Calculated properties

With r2SCAN, we obtain for Zn₇Pt(O₂)₈ in R3̄, No. 148 a shear modulus of 62 GPa and a tensile modulus of 165 GPa. Calculations on La₃Pt₈Ga₃ in Immm, No. 71 with r2SCAN+rVV10 yield a bulk elastic modulus of 139 GPa. Calculations on Hf3NbO in Pm-3m with r2SCAN yield a ρ of 12.21 g/cm3, an energy relative to competing phases of 87 meV per atom, a cohesive energy per atom of 6.76 eV atom⁻¹ and a D(EF) of 0.48 per eV per atom. With HSE06, we obtain for Ag₂MgSiS₄ in I4̄, No. 82 a total magnetic moment per atom of 0.00 μB per atom.